fluorinated α-Al2O3(0001) (5.1 terminal + 5.1 bridging F nm⁻²), recoil ejection of AlF2 from the surface, whole-group outward normal kick of AlF2 (shared ligands counted), surface bonds 2 Al-O + 2 F-Al, Al depth 1.61 Å below the highest atom, 1.37 nm² cell at 0 K by r2SCAN molecular dynamics (remark: not checked against measurements) => est. post-escape outward K.E. of AlF2 (recoil energy 14.82 eV) 0.23 eV, est. post-escape outward K.E. of AlF2 (recoil energy 15.64 eV) 1.26 eV